{"formula": "monoclinic ZrO₂", "sg": "P2₁/c", "case": "substitutional vanadium impurity at the zirconium site, charge +2, spin 1/2, about C1 symmetry, nucleus: O with 3 Zr at 2.05 to 2.16 Å, 2.61 Å from the atom with the most spin", "xc": "HSE06", "remark": "a lower, rearranged state exists", "isotropic ¹⁷O hyperfine constant A_iso [MHz]": -12.4, "¹⁷O anisotropic HFCC A_aniso (A∥ = A_iso + 2A_aniso) [MHz]": -13.6, "e²qQ/h for ¹⁷O [MHz]": -0.72, "electric field gradient asymmetry parameter": 0.72, "Voronoi spin population of the atom [electrons]": 0.079, "s-projected spin magnetization within the atom's PAW sphere [electrons]": 0.002}
{"formula": "Mo2C", "sg": "Pbcn", "case": "Ag on C's site, rich limits set by the pure elements or spontaneous vacancies, ignoring other compounds", "xc": "PBEsol on r2SCAN geometries", "remark": "not checked against measurements", "Ag impurity formation energy in the Mo-rich limit, referenced to bulk Ag [eV]": 6.84, "Ag impurity formation energy in the C-rich limit, referenced to bulk Ag [eV]": 7.45}
{"formula": "Si", "case": "oxygen interstitial complexed with a substitutional zinc atom, total magnetic moment 1 μB for q = -1 and 0 μB for q = -2", "xc": "HISS", "remark": "the pair isn't bound at some charges; this method missed its lab check", "trap level Et − Ev (-2/-1) [eV]": 1.18, "trap depth Ec − Et (-2/-1) [eV]": 0.24}
{"formula": "a-GaZnO (Ga:Zn = 1:1)", "case": "O atom (bonded to 1 Ga and 2 Zn at 1.79 to 1.99 Å), sample 3, generated by quenching, no defect introduced", "xc": "r2SCAN with semicore states", "remark": "such values missed their lab check; a learned potential made the glass", "¹⁷O NMR quadrupolar coupling parameter C_Q [MHz]": 3.64}
{"formula": "Si2N2O", "sg": "Cmc21", "case": "vanadium (V, which isn't a vacancy) on Si's site, charge 0, spin 1/2, about C1 symmetry, nucleus: Si with 1 O at 1.62 Å and 3 N at 1.71 to 1.73 Å, 2.97 Å from the atom with the most spin", "xc": "PBEsol on HSE06 geometries", "remark": "the isotropic part lacks core polarization", "isotropic hyperfine constant a(²⁹Si) [MHz]": -21.3, "b(²⁹Si) (A∥ = a + 2b) [MHz]": -1.35}
{"formula": "the aqueous cleavage of the Sn-O bond of Sn(OH)3-OZn(OH)(H2O)2 (a cluster model of an oxide of In, Ga, Zn or Sn, such as IGZO or ITO) by oxalic acid", "case": "3 further explicit waters, etchant at 1 mol/L, a path on which the metal first binds the new group", "xc": "PBE0-D3(BJ)/SMD//B3LYP-D4", "remark": "this method missed its lab check; the metal has fewer neighbors than in many solids, so may react far more easily than its film; the metal may hold too few waters; ωB97M-V's barriers on metals are below measured ones; forms with a further bridge, which can be much lower, were left out", "Δ‡G at 25 °C (greatest increase from the reactants or any preceding local minimum) [kJ mol⁻¹]": 84.7, "log10 of the per-bond transition state theory rate in s⁻¹ at 25 °C in 1 M etchant": -2.0}
{"formula": "amorphous phase of In-Ga-Zn-O with 4:1:1 cation stoichiometry", "case": "In atom (bonded to 6 O; to 7 O without the defect; 2.61 Å from the defect) at an O vacancy (charge 0; the missing O was bonded to 3 In and 1 Zn; nearest metals In at 1.9 Å, In at 2.2 Å, Zn at 2.5 Å, In at 2.6 Å and Ga at 3.2 Å)", "xc": "LAK on r2SCAN geometries", "remark": "such values missed their lab check, which had only other elements; a learned potential made the glass; the sign means little, as η is near 1", "¹¹⁵In NMR quadrupolar coupling parameter C_Q [MHz]": -216}
{"formula": "alpha-Al2O3", "sg": "R-3c", "case": "C on Al's site next to C on Al's site, charge +4, Ci symmetry", "xc": "RPBE at r2SCAN's lattice", "length of the 2nd shortest C–O bond at the defect center [Å]": 1.274, "shortest C–O bond length at the defect [Å]": 1.274}
{"formula": "HfO2", "sg": "Pca21", "case": "Mg on Hf's site next to interstitial H, charge 0, spin 1/2, about C1 symmetry, nucleus: O with 2 Hf at 2.00 to 2.09 Å and 1 Mg at 2.13 Å, 2.64 Å from the atom with the most spin", "xc": "r2SCAN on HSE06 geometries", "remark": "this charge is never the stable one; the electron may be partly the host's own; in a test radical the isotropic part was over 25% off the all-electron value", "isotropic ¹⁷O hyperfine constant A_iso [MHz]": -13.3, "¹⁷O anisotropic HFCC A_aniso (A∥ = A_iso + 2A_aniso) [MHz]": -12.5}
{"formula": "H2O2 adsorbed on Ir(111) precovered with 1.9 (EtCp) per nm²", "case": "1.61 nm² cell", "xc": "r2SCAN+rVV10//rev-vdW-DF2", "remark": "the same calculation in rev-vdW-DF2 missed its lab check on clean surfaces; the clean surface's cell may differ in width; it binds differently on the clean surface", "shift in adsorption energy vs. the clean surface (positive if weaker) [eV]": -0.05}
{"formula": "AlAs", "case": "phosphorus interstitial", "xc": "HSE06", "remark": "the guest may have taken a host atom's site", "d_min(P–Al), q = +3 [Å]": 2.42}
{"formula": "oxygen-vacancy–sulfur complex near the interface of o-Hf₀.₅Zr₀.₅O₂(100) grown on a-SiO₂", "case": "in o-Hf₀.₅Zr₀.₅O₂, 0.7 Å away from interface 1", "xc": "r²SCAN", "remark": "one site in one model; the same calculation in HSE06 missed its lab check", "ε(+2/0) − E_VBM (orthorhombic Hf₀.₅Zr₀.₅O₂) [eV]": 1.68}
{"formula": "a-GaZnO (Ga:Zn = 5:1)", "case": "O atom (bonded to 2 Ga and 1 Zn; 1.61 Å from the defect) at interstitial H (charge -1; as a hydroxyl; nearest metals Ga at 2.4 Å, Ga at 2.5 Å, Ga at 2.5 Å, Ga at 2.6 Å and Zn at 2.6 Å)", "xc": "r²SCAN", "remark": "not checked against measurements; a learned potential made the glass; metals trap two of the electrons; includes a lasting rearrangement of the glass; without the cell's charged background, about 0.2 eV higher per unit of positive charge; with the core hole its sign may differ", "O 1s binding energy shift in the initial-state approximation, relative to the O mean in the pristine film [eV]": 0.03, "O 1s binding energy shift without final-state effects, relative to the same atom in the absence of the defect [eV]": 0.32}
{"formula": "Si_ad on Si-terminated C11b WSi₂(112)", "case": "surface atoms displaced to the lowest-energy structure found in the as-cut cell", "xc": "PBEsol + transition-state theory with r2SCAN vibrations", "remark": "the same calculation in r2SCAN missed its lab check on pure metals' adatoms; this form of the face wouldn't be stable in equilibrium", "log10 D_defect (cm²/s) at 300 °C, ⊥ [111̄]": -7.1}
{"formula": "gas-phase dissociative electron attachment e⁻ + ScCp2(SH) → ScCp2 + SH⁻", "xc": "ωB97M-V//ωB97X-D3(BJ)", "remark": "not checked against measurements", "thermochemical reaction threshold ΔE(0 K) [eV]": 1.52}
{"formula": "the reaction SiI2OC(CH3)(CHC(CH3)(O))* → acac* + SiI2* on Ni/Si-terminated NiSi(010) (axes b < a < c)", "case": "acac: acetylacetonate", "xc": "r2SCAN+rVV10//rev-vdW-DF2", "remark": "the same calculation in rev-vdW-DF2 missed its lab check; the saddle has no imaginary mode on a rigid slab; the barrier may be too low, as DFT didn't follow the whole path", "energy barrier for the surface reaction from the adsorbed initial state [eV]": 0.91}